First-principles data

formula & space group & case & functional & result \\
\hline
MnSiO3 & C2/c & (110) surface & r2SCAN+U & surface energy per unit area 0.84 J m-2 \\
In₃AsS₂(110) surface & Immm, orthorhombic & - & DFT-r2SCAN & vacuum work function 4.10 eV \\